Calculated properties

Experiment gives GeO2 (rutile, P42/mnm) a density of 6.2777 g/cm³ (298 K, X-ray density). When GeO2 (C2/m) is calculated with HSE, the lattice constant a is 11.12 Å, the lattice constant b is 15.62 Å, the lattice constant c is 9.386 Å, the density is 2.649 g/cm³, the mean distance to the nearest neighbour is 1.728 Å and the β of the conventional cell is 105.3 °.

We ran GGA-PBEsol on Ti2NbCo3 (Amm2, #38) and found that its lattice constant a is 4.254 Å, its lattice constant b is 2.690 Å, its lattice constant c is 13.94 Å, its density is 7.609 g/cm³, its mean distance to the nearest neighbour is 2.487 Å and its shortest distance from Ti to its first shell of neighbours is 2.407 Å.